Simulation summary

| compound | symmetry | system | theory | remark | result |
|---|---|---|---|---|---|
| Si–O bond cleavage in water of the SiON model cluster Si(NH2)(OH)2–OSiH3 by HF2⁻ accompanied by NH4⁺ | - | 3 further explicit waters, etchant at 1 mol/L, its parts already together, associative path | B3LYP-D4/C-PCM | this method missed its lab check; probably overstates the barrier, as another protonated group would leave first; a lower path may exist | Gibbs free energy at 25 °C of the upper point relative to the lower point (points taken from the ωB97M-V barrier) 71.6 kJ/mol |
| amorphous HfO2 surface with OH at an areal density of 6.7 nm⁻² | - | Si atom (bonded to 3 H and N) of intact adsorbed SiH3(NEt2), coverage 0.84 per nm² | HSE06 ΔSCF on r2SCAN+rVV10 geometries | not checked against measurements; one small patch, and a learned potential made the glass | core-level Si 2p3/2 binding-energy shift (relative to Si bonded to 3 H and N in gaseous SiH3(NEt2)) -0.80 eV |
| a-In–Ga–Zn–O with cation ratio In:Ga:Zn = 3:1:1 | - | O atom (bonded to 3 In; to 2 In and 1 Zn without the defect; 2.13 Å from the defect) at interstitial H (charge -1; as H on metal; nearest metals Zn at 1.6 Å, In at 1.9 Å, In at 3.0 Å, In at 3.4 Å and In at 3.5 Å) | r2SCAN | not checked against measurements; a learned potential made the glass; usually not the lowest form at this charge; without the cell's charged background, about 0.2 eV higher per unit of positive charge; with the core hole its sign may differ | initial-state chemical shift of the O 1s binding energy from its mean in the defect-free film -0.55 eV; ΔEB(O 1s, initial state) with respect to the same site in the defect-free cell -0.61 eV |
| surface reaction Ni(CH2CHCH2)2(ads) → Ni(CH2CHCH2)(ads) + CH2CHCH2(ads) on Al/Ni-terminated NiAl(110) with preadsorbed Ni at a coverage of 22.4 nm⁻² | - | 0.94 nm² cell | optB88-vdW//rev-vdW-DF2 | the same calculation in rev-vdW-DF2 missed its lab check on clean surfaces' barriers; the barrier may be too high, as the path starts above the reactants' lowest state; the saddle has no imaginary mode on a rigid slab; the surface itself rearranges; the layer rearranges into a higher form than its reference, and a lower one may exist; the saddle is mainly another motion than the bond's breaking; it binds differently on the clean surface | difference in gas-referenced transition-state energy between the covered and clean surfaces (covered − clean) -2.12 eV |
| a-In–Ga–Zn–O with cation ratio In:Ga:Zn = 10:1:1 | - | In atom (bonded to 5 O; 3.40 Å from the defect) at an O vacancy with one H 2.3 Å away (charge -1; as H on metal; the missing O was bonded to 3 In; the metals nearest to the vacant site are In at 1.5 Å, In at 1.9 Å, In at 2.3 Å, In at 3.1 Å and In at 3.5 Å) | r2SCAN | such values missed their lab check, which had only other elements; a learned potential made the glass; it may ionize in a larger cell; metals trap two of the electrons, and in HSE06 such forms are almost never as stable as charge +1 | C_Q (e²qQ/h) of ¹¹⁵In 137 MHz; electric field gradient asymmetry parameter 0.67 |
| cubic Y2O3 | Ia-3 | Cu on Y's site, charge -2, on the Y site with 6 O at 2.25 to 2.33 Å, atom: Y with 6 O at 2.15 to 2.36 Å, 3.5 Å from the defect | HSE06 ΔSCF on r2SCAN geometries | such values missed their lab check, which had only other elements | Y 3d XPS chemical shift vs. the equivalent site in the defect-free crystal -0.90 eV; Y 3d core-level binding energy shift relative to the average over Y sites in the perfect crystal -0.82 eV |
| pristine copper (111) substrate | - | Pt atom (in C8H13Pt; bonded to 7 C, and to 3 Cu of the surface) of the adsorbed product of the step Pt(MeCp)Me3 → Pt(MeCp)Me2* + Me*, coverage 1.14 per nm² | r2SCAN ΔSCF on r2SCAN+rVV10 geometries | its lab check passed, but had no case like this; its calibration, in a metal, may not carry over; the product may have lower forms; less sure for a transition metal in a compound | Pt 4f7/2 binding energy (referenced to the Fermi level, calibrated to one measured line) 72.66 eV |
| a-InGaZnO4 with 6.9 surface OH sites per nm² | - | band of the O-H stretch of hydrogen-bonded OH bonded to two Zn (one mode per cell) at the reacting site before the step O-H* + O-SiH2(NHtBu)* → (O)2SiH2* + tBuNH2 (earlier: SiH2(NHtBu)2 binds at O-H and loses NHtBu as tBuNH2), 1.2 nm² cell | PBEsol | not checked against measurements; one small patch, and a learned potential made the glass | IIR per cell (E ⊥ surface) 25 km/mol |
| initially bare W(110), after adsorbing 7.1 N per nm² | - | reaction N(g) → N(surface), 0.85 nm² cell | rev-vdW-DF2//r2SCAN+rVV10 | r2SCAN+rVV10 missed its lab check | mean reaction energy between zero coverage and this coverage -7.01 eV |
| β-Si3N4 | - | C(Si)–Ti(Si) center, net spin 0 μB at charge 0 and 1 μB at charge -1, in a metastable form at charge 0 | r2SCAN | such values missed their lab check | Franck–Condon shift dFC in charge state 0, from the geometry of charge state -1 0.65 eV; Huang-Rhys parameter for charge state 0, from the relaxed geometry of charge state -1 8.7; effective mode energy in charge state 0, one-dimensional 0/-1 configuration coordinate 62 meV; Franck–Condon shift dFC in charge state -1, from the geometry of charge state 0 0.55 eV; Huang-Rhys parameter for charge state -1, from the relaxed geometry of charge state 0 7.2; effective mode energy in charge state -1, one-dimensional 0/-1 configuration coordinate 61 meV |
| a-In–Ga–Zn–O with cation ratio In:Ga:Zn = 1:2:1 | - | H atom (neighbours Ga at 1.55 Å (which has 3 O); nearest O at 2.73 and 2.77 Å) at an O vacancy holding one H (charge +1; as H on metal; the missing O was bonded to 1 In and 2 Ga; nearest metals Ga at 1.6 Å, Ga at 2.8 Å, In at 2.8 Å, In at 2.9 Å and Zn at 3.2 Å) | LAK on r2SCAN geometries | such values missed their lab check, which had only other elements; a learned potential made the glass | C_Q(²H) 0.081 MHz; electric field gradient asymmetry parameter 0.09 |
| C diffusion along the coincidence interface of Cu(111) with N-terminated wurtzite AlN(000-1) | - | matched at 13:9 surface cells, rotated by 13.9°, AlN strained by -2.2% and -2.2% | r2SCAN | this method missed its lab check; an idealized interface; the cell's two interfaces act on each other across the thin layer | ΔE for moving the solute from its most stable bulk Cu site to the segregation site (negative = downhill) -0.58 eV |
| reaction SiH2I2* → SiHI2* + H* on Si-terminated C54-TiSi2(111) precovered with 3.9 (Cp) per nm² | - | 1.82 nm² cell | optB88-vdW//rev-vdW-DF2 | the same calculation in rev-vdW-DF2 missed its lab check on clean surfaces' barriers; an adsorbed state may be short-lived; it may split as it lands; the layer has a lower arrangement that the search missed; the layer rearranges into a higher form than its reference, and a lower one may exist; only an estimate, as no saddle converged | forward barrier Ea,fwd, referenced to the adsorbed reactant 1.37 eV |
| hydrogen interstitial (H_i) in a-In-Al-Zn-O with In:Al:Zn = 3:1:2 | - | charge -1, as a hydroxyl whose O is bonded to Zn at 2.11 Å, In at 2.25 Å, Zn at 2.27 Å, with the next O 2.39 Å from H | r2SCAN | a learned potential made the glass; this method's wavenumbers just missed their lab check | O-H stretching mode frequency (harmonic) 3724 cm-1; O-H bond length 0.967 angstrom; Bader charge of H 0.57 e |
| Si–Ge bond scission in SiH(GeH3)(OH)-GeH3, a molecular model of SiGe, via acidic hydrolysis with H3O⁺ in water | - | 3 further explicit waters, etchant at 1 mol/L, direct path with no adduct | r2SCAN-D4/SMD//B3LYP-D4 | this method missed its lab check; the change with temperature is unreliable; probably too high, as the hydronium must stay beside the bond; ωB97M-V's barriers for Ge and SiGe are far above those from measured etch rates | log10 of the Eyring rate constant per bond (s⁻¹) at 80 °C and 1 M etchant -8.5; log10 of the Eyring rate constant per bond (s⁻¹) at 160 °C and 1 M etchant -6.6 |
| gaseous dimethyl ether (Me2O) | - | O atom (bonded to 2 C), isolated molecule | CCSD(T) with a fixed core hole on r2SCAN+rVV10 geometries | - | XPS chemical shift of O 1s vs. O bonded to 2 H in H2O(g) -1.25 eV |
| Te1 Zn1 | - | Sb(Te), charge -1, no free-carrier scattering, 1e20 defects/cm³ | PBEsol (partly with r2SCAN force constants) + T-matrix and Boltzmann transport | the same calculation in r2SCAN missed its lab check on dopants that give free carriers; the defect's scattering is probably a little low; the change in the bonds probably reaches beyond the atoms calculated | lattice thermal conductivity (LTC) at T = 200 K 33.0 W/(m·K); lattice thermal conductivity (LTC) at T = 400 K 14.1 W/(m·K); lattice thermal conductivity (LTC) at T = 600 K 8.23 W/(m·K) |
| clean Ge(001)-(2×1) surface, εxx = εyy = −3.0% | - | neutral Ga atom on Ge's site, 1.20 nm² cell | r2SCAN+rVV10 | this method missed its lab check | E_seg, 9th → 6th layer (negative if favorable) -0.01 eV |
| pristine molybdenum (110) substrate | - | surface Mo atom (bonded to 10 Mo, and to W and 2 Cl of the adsorbate; 0.1 Å above the adsorbate-free surface's top heavy atom) beside intact adsorbed WOCl4, coverage 0.89 per nm² | r2SCAN on r2SCAN+rVV10 geometries | partly dissociated, with a bond stretched by over 18%; at best metastable, as a reacted form is lower | Mo Bader charge (ground state) 0.22 e; net Bader charge of the core-ionized molybdenum atom, core-hole charge included -0.22 e |
| adsorbate-free α-quartz SiO2(0001) closed by ≡Si-O-Si≡ bridges | - | band of the umbrella of CH3 bonded to N (mixed with the antisymmetric deformation of CH3 bonded to N; 2 modes per cell) at the reacting site after the step SiMe3(NMe2) → SiMe3* + NMe2*, 1.4 nm² cell | PBEsol | such values missed their lab check in r2SCAN+rVV10; the product may have lower forms | mean harmonic wavenumber weighted by IR intensity 1393 cm-1 |
| zinc-blende SiGe | F-43m | vacancy of Ge next to interstitial O, an ordered alloy, net spin 0 μB at charge 0 and 1 μB at charge -1, in a metastable form at charge -1 | DD-r2SCAN | such values missed their lab check | 0 K emission peak width (FWHM) for capture of a CBM electron by the 0 charge state 0.10 eV; full width at half maximum of the emission band at 0 K for hole capture at charge -1 0.09 eV |
| Ti2CN | I41/amd | In on C's site, an ordered alloy | optB86b-vdW on r2SCAN geometries | not checked against measurements | In impurity formation energy, referenced to bulk In and diamond 8.24 eV |
| Al1 N1 | - | P(Al), net spin 1 μB at charge -1 and 0 μB at charge -2 | r2SCAN | one charge is never the lowest (negative U); such values missed their lab check | full width at half maximum of the emission band at 0 K for hole capture at charge -2 0.53 eV |
| CH2CH2OH adsorbed on Ir(111) precovered with 1.9 (Cp) per nm² | - | 1.61 nm² cell | rev-vdW-DF2 | this method missed its lab check on clean surfaces; the layer has a lower arrangement that the search missed | formation energy referenced to gas-phase CH4, H2O and H2 1.36 eV |